Calculated properties

(100)-oriented GaAl2BN4 surface [I-4], 4.2 Å thick / r²SCAN / ionization energy: 5.5 eV
BaMo2F8 [Immm] / HSE06 (remark: not the ground state) / volume: 15 Å³ per atom
Ti2NbAl3 [Cmmm] / optB86b-vdW / computed band gap: 0.0 eV
Ta2MoMnRu2 [I4mm] / PBEsol (remark: doubtful: the cell and its end members may not have kept one structure) / energy of mixing from Ta3MnRu2 and Mo3MnRu2 in the P4/mmm structure: 33.90 meV/atom
(110)-oriented NbMnRuIr surface [F-43m], 6.5 Å thick / PBEsol / density of states within about 0.2 eV of the Fermi level: 0.786 states/eV per atom / spin polarisation near the Fermi level: 26.09 % / largest spin moment on one atom: 3.812 μB
Ba6S5Te [C2/m], P substituting for Te, 1 in 4 / r²SCAN (remark: doubtful) / computed widest gap near the Fermi level: 1.222 eV
(10-11)-oriented TaCo6Ge6 surface [P6/mmm], 11.2 Å thick / r²SCAN / surface energy: 1.7 J/m²
CsLaCdTe3 [Cmcm], neutral missing Te atom (4-fold site), 36-site supercell, all Δμ = 0 relative to the elemental phases / r²SCAN / formation energy: 2.9 eV